Calculated properties

1. LuLi$_{5}$F$_{8}$ (I$\bar{4}$m2): SevenNet-l3i5 (machine-learned potential) second-order elastic constant C$_{44}$ 32.18 GPa, Voigt-Reuss-Hill Poisson ratio ν$_{VRH}$ 0.287, polycrystalline longitudinal elastic wave velocity v$_{l}$ 5.267 km s⁻¹, transverse acoustic velocity v$_{T}$ in polycrystalline form 2.877 km s⁻¹, θ$_{D}$ from elastic constants 442.6 K
2. WZ indium(III) arsenide: PET-OMAD-S (machine-learned potential) second-order elastic constant C$_{44}$ 21.40 GPa, Voigt-Reuss-Hill Poisson ratio ν$_{VRH}$ 0.299, Vickers hardness H$_{V}$ from an empirical formula 3.670 GPa, polycrystalline longitudinal elastic wave velocity v$_{l}$ 3.900 km s⁻¹, transverse acoustic velocity v$_{T}$ in polycrystalline form 2.088 km s⁻¹, θ$_{D}$ from elastic constants 227.9 K; vs measured: InAs (F-43m): Poisson's ratio 0.3, longitudinal speed of sound 4.28 km/s, transverse speed of sound 2.35 km/s; InAs (sphalerite, F-43m): Debye temperature 249 K (0 K); InAs (zinc blende, F-43m): microindentation hardness 3.24 GPa (20 g load, PMT-3 microhardness tester)
3. RuAgZn$_{2}$ (Fm$\bar{3}$m): HSE second-order elastic constant C$_{44}$ 92.60 GPa, Voigt-Reuss-Hill Poisson ratio ν$_{VRH}$ 0.307, polycrystalline longitudinal elastic wave velocity v$_{l}$ 4.900 km s⁻¹, transverse acoustic velocity v$_{T}$ in polycrystalline form 2.587 km s⁻¹, θ$_{D}$ from elastic constants 354.8 K
4. Ba$_{2}$SnS$_{3}$ (P$\bar{3}$m1): PET-OMAD-S (machine-learned potential) second-order elastic constant C$_{44}$ 37.65 GPa, Voigt-Reuss-Hill Poisson ratio ν$_{VRH}$ 0.292, polycrystalline longitudinal elastic wave velocity v$_{l}$ 4.196 km s⁻¹, transverse acoustic velocity v$_{T}$ in polycrystalline form 2.276 km s⁻¹, θ$_{D}$ from elastic constants 245.2 K
5. Ca$_{2}$Ga$_{2}$Se$_{5}$ (P$\bar{3}$m1): PET-MAD-S 1.6+D3(BJ) (machine-learned potential) second-order elastic constant C$_{44}$ 14.61 GPa, Voigt-Reuss-Hill Poisson ratio ν$_{VRH}$ 0.277
6. Ti$_{3}$Au$_{2}$Ga (P4/mmm): PET-OMAD-S (machine-learned potential) second-order elastic constant C$_{44}$ 93.01 GPa, Voigt-Reuss-Hill Poisson ratio ν$_{VRH}$ 0.346, polycrystalline longitudinal elastic wave velocity v$_{l}$ 4.307 km s⁻¹, transverse acoustic velocity v$_{T}$ in polycrystalline form 2.090 km s⁻¹, θ$_{D}$ from elastic constants 278.6 K
7. In$_{2}$Al$_{3}$As$_{4}$Bi (R3m): GGA-PBEsol second-order elastic constant C$_{44}$ 24.68 GPa, Voigt-Reuss-Hill Poisson ratio ν$_{VRH}$ 0.293, polycrystalline longitudinal elastic wave velocity v$_{l}$ 4.298 km s⁻¹, transverse acoustic velocity v$_{T}$ in polycrystalline form 2.325 km s⁻¹, θ$_{D}$ from elastic constants 258.7 K
8. ordered InP$_{0.25}$As$_{0.5}$Sb$_{0.25}$ (R3m): GGA-PBEsol second-order elastic constant C$_{44}$ 22.17 GPa, Voigt-Reuss-Hill Poisson ratio ν$_{VRH}$ 0.303, Vickers hardness H$_{V}$ from an empirical formula 3.657 GPa, polycrystalline longitudinal elastic wave velocity v$_{l}$ 3.966 km s⁻¹, transverse acoustic velocity v$_{T}$ in polycrystalline form 2.109 km s⁻¹, θ$_{D}$ from elastic constants 228.3 K
9. MgBeSn$_{2}$As$_{4}$ (I$\bar{4}$): PET-OMAD-S (machine-learned potential) second-order elastic constant C$_{44}$ 34.30 GPa, Voigt-Reuss-Hill Poisson ratio ν$_{VRH}$ 0.295, polycrystalline longitudinal elastic wave velocity v$_{l}$ 4.334 km s⁻¹, transverse acoustic velocity v$_{T}$ in polycrystalline form 2.338 km s⁻¹, θ$_{D}$ from elastic constants 267.3 K
10. MgVN$_{2}$ (R$\bar{3}$m): MACE-MPA-0 (machine-learned potential) second-order elastic constant C$_{44}$ 96.55 GPa, Voigt-Reuss-Hill Poisson ratio ν$_{VRH}$ 0.245, polycrystalline longitudinal elastic wave velocity v$_{l}$ 8.222 km s⁻¹, transverse acoustic velocity v$_{T}$ in polycrystalline form 4.776 km s⁻¹, θ$_{D}$ from elastic constants 749.4 K
11. calcium thioaluminate (I422): MACE-MPA-0+D3(BJ) (machine-learned potential) second-order elastic constant C$_{44}$ 31.55 GPa, Voigt-Reuss-Hill Poisson ratio ν$_{VRH}$ 0.254, polycrystalline longitudinal elastic wave velocity v$_{l}$ 5.759 km s⁻¹, transverse acoustic velocity v$_{T}$ in polycrystalline form 3.308 km s⁻¹, θ$_{D}$ from elastic constants 396.1 K
12. CoAuNi (I4mm): PET-OMat-S (machine-learned potential) second-order elastic constant C$_{44}$ 79.64 GPa, Voigt-Reuss-Hill Poisson ratio ν$_{VRH}$ 0.339, polycrystalline longitudinal elastic wave velocity v$_{l}$ 4.333 km s⁻¹, transverse acoustic velocity v$_{T}$ in polycrystalline form 2.138 km s⁻¹, θ$_{D}$ from elastic constants 301.6 K
13. HfCuZn$_{2}$ (F$\bar{4}$3m): HSE12 second-order elastic constant C$_{44}$ 68.70 GPa, Voigt-Reuss-Hill Poisson ratio ν$_{VRH}$ 0.324, polycrystalline longitudinal elastic wave velocity v$_{l}$ 4.216 km s⁻¹, transverse acoustic velocity v$_{T}$ in polycrystalline form 2.150 km s⁻¹, θ$_{D}$ from elastic constants 288.6 K
14. Lu$_{2}$PtAl$_{3}$ (R$\bar{3}$m): MACE-MPA-0 (machine-learned potential) second-order elastic constant C$_{44}$ 67.82 GPa, Voigt-Reuss-Hill Poisson ratio ν$_{VRH}$ 0.257, polycrystalline longitudinal elastic wave velocity v$_{l}$ 4.548 km s⁻¹, transverse acoustic velocity v$_{T}$ in polycrystalline form 2.601 km s⁻¹, θ$_{D}$ from elastic constants 324.4 K
15. BaSr3Cl4F4 (I4mm): SevenNet-0 (machine-learned potential) second-order elastic constant C$_{44}$ 13.12 GPa, Voigt-Reuss-Hill Poisson ratio ν$_{VRH}$ 0.370, polycrystalline longitudinal elastic wave velocity v$_{l}$ 4.173 km s⁻¹, transverse acoustic velocity v$_{T}$ in polycrystalline form 1.897 km s⁻¹, θ$_{D}$ from elastic constants 222.3 K
16. Mg$_{2}$WAu$_{3}$ (P4/mmm): MACE-MPA-0 (machine-learned potential) second-order elastic constant C$_{44}$ 70.32 GPa, Voigt-Reuss-Hill Poisson ratio ν$_{VRH}$ 0.339, polycrystalline longitudinal elastic wave velocity v$_{l}$ 3.687 km s⁻¹, transverse acoustic velocity v$_{T}$ in polycrystalline form 1.819 km s⁻¹, θ$_{D}$ from elastic constants 236.2 K